Calculated properties

At the r2SCAN+rVV10 level, vanadium incorporated on the bismuth sublattice in BiSbTe₃ in P2/m (alloy with an ordered atomic arrangement) shows a shortest V–Te separation, defect charge 0 of 2.81 Å, a displacement of V from the lattice site in charge state 0 of 0.22 Å, a shortest V–Te separation, defect charge -1 of 2.84 Å and a displacement of V from the lattice site in charge state -1 of 0.23 Å.